| Formula | Space group | Theory | V/N [Å^3/atom] |
|---|---|---|---|
| Cd2OS | #156 | DFT-HSE06 | 21 |